We ran MACE-MPA-0 (machine-learned potential) on CoPt3Ni2Cu2Al8 (I4mm) and found that its transverse speed of sound in a polycrystal is 2.520 km/s and its elastic Debye temperature is 355.9 K. We ran PET-OMAD-S (machine-learned potential) on Ta3NbC4 (Pm-3m) and found that its transverse speed of sound in a polycrystal is 3.391 km/s and its elastic Debye temperature is 506.8 K. We ran PET-OMat-S (machine-learned potential) on Ba2Ir2Al7In (P2/m) and found that its transverse speed of sound in a polycrystal is 2.584 km/s and its elastic Debye temperature is 301.5 K. We ran DFT-PBEsol on Mn3B2 (P4/mbm) and found that its transverse speed of sound in a polycrystal is 4.864 km/s and its elastic Debye temperature is 789.0 K. When TaW8Zr3 (P3m1) is calculated with EAM (force field), the transverse speed of sound in a polycrystal is 2.589 km/s and the elastic Debye temperature is 327.0 K. When ordered Mg0.2Zn0.4Hg0.4S0.6Se0.4 (C2) is calculated with PET-OMat-S (machine-learned potential), the transverse speed of sound in a polycrystal is 1.913 km/s and the elastic Debye temperature is 219.3 K. When BaCaCuPt3 (R3m) is calculated with DFT (r2SCAN), the transverse speed of sound in a polycrystal is 1.838 km/s and the elastic Debye temperature is 228.3 K. We ran SevenNet-0 (machine-learned potential) on ordered ScTiNi4Al1.5Ga0.5 (Cm) and found that its transverse speed of sound in a polycrystal is 2.545 km/s and its elastic Debye temperature is 354.6 K. When GeSe3Sn2Te (Cm) is calculated with PET-OMAD-S (machine-learned potential), the transverse speed of sound in a polycrystal is 1.705 km/s and the elastic Debye temperature is 191.8 K. When Si4Ta3TiV4 (I4mm) is calculated with PET-MAD-S 1.6 (machine-learned potential), the transverse speed of sound in a polycrystal is 2.614 km/s and the elastic Debye temperature is 359.3 K. We ran DFT-PBEsol on Br4HgTl2 (C2/m) and found that its transverse speed of sound in a polycrystal is 0.927 km/s and its elastic Debye temperature is 96.42 K. We ran MACE-MPA-0 (machine-learned potential) on As2Bi3Ca3PSSe2 (P1) and found that its transverse speed of sound in a polycrystal is 2.244 km/s and its elastic Debye temperature is 247.6 K. When Ga2Al2PSb3 (Pmm2) is calculated with DFT (r2SCAN), the transverse speed of sound in a polycrystal is 2.852 km/s and the elastic Debye temperature is 315.0 K. When TlIn7Te4 (Cm) is calculated with PET-OMAD-S (machine-learned potential), the transverse speed of sound in a polycrystal is 1.232 km/s and the elastic Debye temperature is 131.8 K. When Pd4Pt2AlIn (I4/mmm) is calculated with hybrid DFT (HSE06), the transverse speed of sound in a polycrystal is 2.102 km/s and the elastic Debye temperature is 283.9 K. When Rh4Ni3Ge (I4/mmm) is calculated with DFT-PBEsol, the transverse speed of sound in a polycrystal is 2.836 km/s and the elastic Debye temperature is 409.3 K.